Computed values

LDA (VWN) gives PbGe3STeSe2 [Pm] (remark: doubtful: it includes the strain energy of another functional's geometry) a mixing enthalpy with respect to Pm PbGe₃SSe₃ and Pm PbGe₃STe₃ of 2.007 meV atom⁻¹.